First-principles data

[r2SCAN on HSE06 geometries] h-BN (P63/mmc), Mg on B's site next to Si on B's site, at the measured lattice, charge +1, spin 1/2, about C1 symmetry, nucleus: B with 3 N at 1.44 to 1.45 Å, 1.44 Å from the atom with the most spin: C_Q(¹¹B) = 3.69 MHz, local spin population from Voronoi analysis = 0.001 electrons